DFT results

| Formula | Space group | Method | Result |
|---|---|---|---|
| Ti2Pt3Cu2 | C2/m | DFT (r2SCAN) | colour CIELAB (L*) 77; colour CIELAB (a*) 0.00; colour CIELAB (b*) -1; colour CIELAB (C*) 1 |
| Sr3Mg2In9 | Immm | DFT (r2SCAN) | mean Bader charge (Sr) 1.34 e; mean Bader charge (Mg) 1.36 e; mean Bader charge (In) -0.75 e |
| Ba2Sn(OH)8 | P21/c | DFT (r2SCAN) | electron mass (at 6° from a) 0.45 m_e; electron mass (along b) 0.46 m_e; electron mass (at 6° from the normal to the ab plane) 0.49 m_e |
| K5V3F14 | Cccm | r2SCAN+U shifted to the HSE06 gap | onset of direct absorption at 1 per μm 3.63 eV; calculated onset above band gap 0.23 eV; onset of direct absorption at 10 per μm 3.67 eV; direct absorption at 589 nm 0.00 per μm; efficiency of an ideal solar cell 0.5 μm thick by direct absorption 0.5 % |
| ZrCu6In6 | Immm | DFT (r2SCAN) | electrons per atom (filled shells, Zr 4d) 3.3; band centre from the Fermi level (filled shells, Zr 4d) -1.84 eV; electrons per atom (filled shells, Cu 3d) 9.7; band centre from the Fermi level (filled shells, Cu 3d) -3.40 eV; electrons per atom (filled shells, In 5s) 1.2; band centre from the Fermi level (filled shells, In 5s) -6.10 eV |
| Sr6Si2ON | Fm-3m | r2SCAN+rVV10 | mean Bader basin volume (Sr) 20.2 Å³; mean Bader basin volume (Si) 51.4 Å³; mean Bader basin volume (O) 16.4 Å³; mean Bader basin volume (N) 19.0 Å³ |
| SrFeRuAs2 | I-4m2 | DFT (r2SCAN) | bulk modulus 78 GPa |
| CoZr6N4 | Cmcm | DFT (r2SCAN) | magnetic moment 0.00 μB per atom |
| LiCa2MnH6 | Fm-3m | DFT (r2SCAN) | electron density of states mass 5.5 m_e; effective density of conduction states at 300 K 3.2e+20 per cm³; distance to the next conduction band 0.71 eV; hole mass 8.3 m_e; hole density of states mass 28 m_e; effective density of valence states at 300 K 3.7e+21 per cm³ |
| TlBa4Bi3O12 | C2/m | DFT (r2SCAN) | interband ε2 (3 eV) 2.6; interband ε2 (5 eV) 3.5 |
| Y8GeP3S4 | R-3m | DFT (r2SCAN) | field gradient Vzz (Ge) 0.48 ×10²¹ V/m²; field gradient's asymmetry (Ge) 0.00; quadrupole coupling size (Ge) 2.26 MHz; highest NQR line (Ge) 0.376 MHz; field gradient Vzz (P) 0.71 ×10²¹ V/m²; field gradient's asymmetry (P) 0.62 |
| Y4Co3Zn | Pmm2 | DFT (r2SCAN) | field gradient Vzz (Zn) 4.82 ×10²¹ V/m²; field gradient's asymmetry (Zn) 0.62; quadrupole coupling size (Zn) 14.2 MHz; highest NQR line (Zn) 4.01 MHz |